Calculated properties

crystal & symmetry & case & functional & remark & result \\
\hline
Al4O4I3Br & Cm & - & r2SCAN+D3(BJ) & - & density 4.596 g/cm³; mean distance to the nearest neighbour 2.154 Å; lattice constant a 18.80 Å; lattice constant b 3.679 Å; lattice constant c 6.627 Å; β of the conventional cell 94.23 ° \\
ZnCd2SSe2 & P3m1 & - & PBEsol & - & lowest optical phonon at the zone centre (negative if imaginary) -51.12 cm⁻¹ \\
ScInAlN3 & P3m1 & - & PET-OMAD-S (machine-learned potential) & - & lowest optical phonon at the zone centre (negative if imaginary) 132.8 cm⁻¹; mean lattice thermal conductivity at 300 K 8.776 W/(m K); lattice thermal conductivity across the c axis at 300 K 9.012 W/(m K); lattice thermal conductivity along the c axis at 300 K 8.305 W/(m K); mean lattice thermal conductivity at 300 K with a single isotope of each element 8.783 W/(m K) \\
ScZrCu2 & P4mm & - & HSE06 & - & lowest optical phonon at the zone centre (negative if imaginary) 132.2 cm⁻¹ \\
YHBrI & P63mc & pressure: 2 GPa & evGW@r2SCAN & - & theoretical smallest direct gap 5.399 eV \\
LuCuO2 & P63/mmc & - & optB88-vdW & - & formation energy -2.6 eV per atom \\
Ag2InO4 & I41/a & - & HSE06 & - & density of states within about 0.4 eV of the Fermi level 0.384 states/eV per atom \\
In2GaAlSb3As & P1 & - & HSE06 & - & volume 30 Å³ per atom \\
TaPt6Al & P4/mmm & - & PBEsol & doubtful & resistivity from phonons at 300 K (in the basal plane) 37.26 μΩ cm; resistivity from phonons at 300 K (along c) 28.16 μΩ cm; electron-phonon coupling constant λ 0.112; electrons' mean free path at 300 K 16.51 nm \\
NbS & P-6m2 & under biaxial strain of -1% in the (10-10) plane & PBEsol & - & density of states within about 0.2 eV of the Fermi level 0.588 states/eV per atom; mean Fermi velocity 5.866 10⁵ m/s; energy relative to the unstrained cell 3.734 meV/atom; mean in-plane stress, positive in tension -3.778 GPa \\
GaAl3P2Sb2 & P-4m2 & - & PET-OMat-S (machine-learned potential) & - & lowest optical phonon at the zone centre (negative if imaginary) 55.22 cm⁻¹ \\
Ca2BiCl & R-3m & - & PET-MAD-S 1.6 (machine-learned potential) & - & shear modulus (Hill average) 14.56 GPa; Young's modulus (Hill average) 37.31 GPa; elastic constant C11 48.86 GPa; elastic constant C12 23.47 GPa; elastic constant C13 15.35 GPa; elastic constant C33 50.10 GPa \\
Hf2SeS3 & P-3m1 & - & HSE06+D3(BJ) & doubtful: it includes the strain energy of another functional's geometry & energy of mixing from HfS2 and HfSe2 in the P-3m1 structure 3.387 meV/atom \\
Ge3Si7 & I-4m2 & - & PBEsol & - & lowest optical phonon at the zone centre (negative if imaginary) 73.92 cm⁻¹ \\
TiNb6Ga & Amm2 & - & rMS-RPBEl & doubtful: it includes the strain energy of another functional's geometry & formation energy -0.1 eV per atom \\
BeCd2ZnSe4 & R3m & - & HSE06 & - & theoretical smallest direct gap 1.918 eV \\